Calculated properties

crystal & system & method & remark & Ga IAO charge (ground state) [e] \\
\hline
amorphous Al2O3 on amorphous InGaZnO4 & Ga atom (bonded to 4 O at 1.76 to 1.92 Å; 5.9 Å from the defect's centre; 2.2 Å into the amorphous InGaZnO4 from the interface) at C on O's site with added H (charge +4; spin moment 1 μB; 0.4 Å into the amorphous InGaZnO4 from the interface) in a stack & HSE06 & one small model of the interface; includes a wider rearrangement of the stack; atoms move off their sites; a lower structure may be missing & 1.01 \\
Al2O3/Al0.25Ga0.75N(0001) interface & Ga atom (bonded to 2 N at 1.84 to 1.85 Å and 1 O at 1.92 Å; 1.9 Å from the defect's centre; 1.5 Å into the Al0.25Ga0.75N from the interface at the Ga face (0001) of Al0.25Ga0.75N) at an N vacancy (charge +3; 1.5 Å into the Al0.25Ga0.75N from the interface at the Ga face (0001) of Al0.25Ga0.75N) in a stack & HSE06 & one small model of the interface; the glass has partly ordered; includes a wider rearrangement of the stack; atoms move off their sites & 0.98 \\
amorphous SiO2 on β-Ga2O3(010) & Ga atom (bonded to 6 O at 1.82 to 2.18 Å; 2.2 Å into the β-Ga2O3 from the interface) in a stack & HSE06 & one small model of the interface & 1.14 \\
SiO2 on the polar faces of GaN & Ga atom (bonded to 4 N at 1.88 to 2.29 Å; 2.0 Å from the defect's centre; 5.8 Å into the GaN from the interface at the N face (000-1) of GaN) at interstitial H (charge +1; 4.7 Å into the GaN from the interface at the Ga face (0001) of GaN) in a stack & HSE06 & one small model of the interface & 0.88 \\
simulation model 2 of a non-crystalline SiO2 layer over non-crystalline InGaZnO4 & Ga atom (bonded to 5 O at 1.83 to 2.06 Å; 4.8 Å into the amorphous InGaZnO4 from the interface) in a stack & HSE06 & one small model of the interface & 1.08 \\
Al2O3/GaAs(001) stack (Ga-terminated substrate) & Ga atom (bonded to 3 O at 1.93 to 2.09 Å and 2 As at 2.58 to 2.64 Å; 0.1 Å into the GaAs from the interface) in a stack & HSE06 & one small model of the interface & 0.82 \\
Al2SiO5/GaN(0001) interface & Ga atom (bonded to 1 O at 1.90 Å and 3 N at 1.92 to 1.95 Å; 0.9 Å into the GaN from the interface at the Ga face (0001) of GaN) in a stack & HSE06 & one small model of the interface & 0.93 \\
amorphous HfO2/amorphous InGaZnO4 heterostructure & Ga atom (bonded to 5 O at 1.89 to 2.18 Å; 4.7 Å into the amorphous InGaZnO4 from the interface) in a stack & HSE06 & one small model of the interface & 1.03 \\